DFT results

## orthorhombic (Pca2_1) Hf0.5Zr0.5O2(001) ferroelectric capacitor with O-terminated IrO2(100) electrodes at zero bias, 8 cation planes thick, ordered alloy, rutile IrO2 strained to fit the film, abrupt single-domain model, polarization counted from cubic fluorite, with 1/2 O added for each outermost cation at its top interface, polarized toward the top interface, reached by spontaneous reversal from the opposite polarity, at the interface that the polarization points toward
r2SCAN+rVV10 results
remark: not checked against measurements; the film reconstructed here
areal density of contacts from the film's Hf to the electrode's Ir: 7.6 per nm²
shortest length of contacts from the film's Hf to the electrode's Ir: 2.88 Å
mean length of contacts from the film's Hf to the electrode's Ir: 3.50 Å
areal density of contacts from the film's Zr to the electrode's Ir: 5.0 per nm²
shortest length of contacts from the film's Zr to the electrode's Ir: 3.05 Å
mean length of contacts from the film's Zr to the electrode's Ir: 3.25 Å